DFT results

Pt on Ti's site in amorphous TiSi (mean over sites) was studied in RPBE on r2SCAN geometries (remark: not checked against measurements; a learned potential made the glass; some hops differ from the host atom's; sites were chosen for an easy hop of the host's atom), where its impurity–vacancy binding energy with a neighboring V_Ti (positive values mean attraction) equals 0.07 eV and its vacancy-hop activation energy relative to Ti self-diffusion (migration barrier difference minus binding energy) equals -0.34 eV.
amorphous Ti₄₂Si₈N₅₀ with one Ti atom replaced by P (averaged over sites) was studied in r2SCAN (remark: not checked against measurements; a learned potential made the glass; some hops differ from the host atom's; sites were chosen for an easy hop of the host's atom), where its impurity–vacancy binding energy with a neighboring V_Ti (positive values mean attraction) equals 0.96 eV.
Within PBEsol on r2SCAN geometries, Sb on Ti's site in amorphous Ti47N33O20 (mean over sites) (remark: not checked against measurements; a learned potential made the glass; some hops differ from the host atom's; only 2 sites gave a value; sites were chosen for an easy hop of the host's atom) is found to have an impurity–vacancy binding energy with a neighboring V_Ti (positive values mean attraction) of 0.91 eV.
Bi on Ti's site in amorphous TiN (mean over sites) was studied in RPBE on r2SCAN geometries (remark: not checked against measurements; a learned potential made the glass; some hops differ from the host atom's; only 1 site gave a value; sites were chosen for an easy hop of the host's atom), where its impurity–vacancy binding energy with a neighboring V_Ti (positive values mean attraction) equals 0.90 eV and its vacancy-hop activation energy relative to Ti self-diffusion (migration barrier difference minus binding energy) equals -1.57 eV.
Within PBEsol on r2SCAN geometries, amorphous TiB₂ with one Ti atom replaced by W (averaged over sites) (remark: not checked against measurements; a learned potential made the glass; some hops differ from the host atom's; sites were chosen for an easy hop of the host's atom) is found to have an impurity–vacancy binding energy with a neighboring V_Ti (positive values mean attraction) of 0.05 eV and a vacancy-hop activation energy relative to Ti self-diffusion (migration barrier difference minus binding energy) of 0.85 eV.
amorphous Ti₄₂C₁₇N₄₁ with one Ti atom replaced by Pt (averaged over sites) was studied in RPBE on r2SCAN geometries (remark: not checked against measurements; a learned potential made the glass; some hops differ from the host atom's; only 2 sites gave a value; sites were chosen for an easy hop of the host's atom), where its impurity–vacancy binding energy with a neighboring V_Ti (positive values mean attraction) equals 0.55 eV and its vacancy-hop activation energy relative to Ti self-diffusion (migration barrier difference minus binding energy) equals -0.59 eV.
Ga on Ti's site in amorphous Ti38B25N37 (mean over sites) was studied in RPBE on r2SCAN geometries (remark: not checked against measurements; a learned potential made the glass; sites were chosen for an easy hop of the host's atom), where its impurity–vacancy binding energy with a neighboring V_Ti (positive values mean attraction) equals 0.05 eV.
Within PBEsol on r2SCAN geometries, amorphous Ru₅₀Ti₅₀ with one Ti atom replaced by Ge (averaged over sites) (remark: not checked against measurements; a learned potential made the glass; only 1 site gave a value; sites were chosen for an easy hop of the host's atom) is found to have an impurity–vacancy binding energy with a neighboring V_Ti (positive values mean attraction) of 0.23 eV and an energy barrier for hopping into an adjacent Ti vacancy of 0.92 eV.
Au on Ti's site in amorphous Ti35Al15N50 (mean over sites) was studied in PBEsol on r2SCAN geometries (remark: not checked against measurements; a learned potential made the glass; some hops differ from the host atom's; only 1 site gave a value; sites were chosen for an easy hop of the host's atom), where its impurity–vacancy binding energy with a neighboring V_Ti (positive values mean attraction) equals -0.11 eV and its vacancy-hop activation energy relative to Ti self-diffusion (migration barrier difference minus binding energy) equals -0.11 eV.
Within r2SCAN, amorphous Ti₄₂Si₈N₅₀ with one Ti atom replaced by In (averaged over sites) (remark: not checked against measurements; a learned potential made the glass; some hops differ from the host atom's; sites were chosen for an easy hop of the host's atom) is found to have an impurity–vacancy binding energy with a neighboring V_Ti (positive values mean attraction) of 0.39 eV.